Simulation summary

At the PBEsol level, normal spinel Mg2SnO4 shows a Hill shear modulus of 66.70 GPa, a Young's modulus E in the Hill approximation of 174.6 GPa, a single-crystal elastic constant C11 of 202.7 GPa, a single-crystal elastic constant C12 of 126.4 GPa, a single-crystal elastic constant C44 of 97.00 GPa and a Poisson's ratio (Voigt–Reuss–Hill average) of 0.308.
According to MACE-MPA-0 (machine-learned potential), Ni5Ge (space group Cmme) has a Hill shear modulus of 65.00 GPa, a Young's modulus E in the Hill approximation of 175.4 GPa, a Poisson's ratio (Voigt–Reuss–Hill average) of 0.349, a longitudinal wave speed cL in a polycrystal of 5.575 km s⁻¹, a speed of sound (shear waves, polycrystal) of 2.685 km s⁻¹ and a ΘD (elastic) of 401.2 K.